Computed values

Compound & Case & Method & Remark & Ionic polarisation (point-charge model, formal valences) [μC cm⁻²] \\
\hline
Nd-substituted BaTiO$_{3}$ perovskite (2 Nd replacing Ba, 1 Ba vacancy, 8-f.u. cell) & most favorable arrangement found, cell and ions relaxed, space group P4mm, referred to pseudo-cubic axes a ≤ b ≤ c & PBEsol & not checked against measurements; the cell is polar, so this may be a frozen ferroelectric's response; includes local shifts around the defects & 25.7 \\
perovskite-phase SrTiO$_{3}$ with Ba occupying 4 of the Sr sites and Hf occupying 4 of the Ti sites in 8 formula units & one SQS realization, cell and ions fully relaxed at 0 GPa, Cc, axes a$_{pc}$ ≤ b$_{pc}$ ≤ c$_{pc}$ & LDA & not checked against measurements; the cell is polar, so this may be a frozen ferroelectric's response; omits the quantum motion that keeps real SrTiO3 non-polar; includes local shifts around the defects & 11.9 \\
anatase cell of 16 TiO$_{2}$ units in which lutetium replaces 1 of the titanium atoms and fluorine replaces 1 of the oxygen atoms & most stable configuration found, fully relaxed, Pm symmetry, ideal anatase axes, a ≤ b & PBEsol & not checked against measurements; functionals disagree on whether it's polar; the cell is polar, so this may be a frozen ferroelectric's response; includes local shifts around the defects & 1.9 \\
perovskite-phase CaTiO$_{3}$ with Na occupying 1 of the Ca sites and F occupying 1 of the O sites in 8 formula units & configuration: lowest-energy found, stress: none, space group: Pm, axes: pseudocubic (a ≤ b ≤ c) & LDA & not checked against measurements; the perovskite cell's tilts and polarity may come from its cation order; the cell is polar, so this may be a frozen ferroelectric's response; includes local shifts around the defects & 10.4 \\
perovskite BaZrO3 with 1 Zr for Ba and 1 Ba vacancy in 8 formula units & lowest arrangement found, stress-free, space group Pmm2, pseudocubic axes a ≤ b ≤ c & r²SCAN+rVV10 & not checked against measurements; the cell is polar, so this may be a frozen ferroelectric's response; includes local shifts around the defects & 21.6 \\